Computed values

AgZnAl [Imm2] by DFT (r2SCAN) → states at the Fermi level per eV per atom of its element (Ag 4d) 0.042, states at the Fermi level per eV per atom of its element (Zn 3d) 0.007, states at the Fermi level per eV per atom of its element (Al 3p) 0.26
Li3Mn2Cl7 [Cmc21] by r2SCAN+U → electron density of states mass 5.6 m_e, effective density of conduction states at 300 K 3.3e+20 per cm³, distance to the next conduction band of its spin 0.00 eV, hole mass 8.2 m_e, hole density of states mass 5.9 m_e, effective density of valence states at 300 K 3.6e+20 per cm³
C<sub>4</sub>H<sub>20</sub>B<sub>6</sub>N<sub>2</sub>O<sub>14</sub> [P-1, No. 2] by r2SCAN+rVV10 → energy above hull 44 meV/atom, cohesive energy 4.86 eV/atom, density 1.74 g/cm³
Fr<sub>2</sub>InNaSb<sub>2</sub> [Ibam, No. 72] by r2SCAN+rVV10 → band centre from the valence band top (filled shells, Sb 5p) -1.28 eV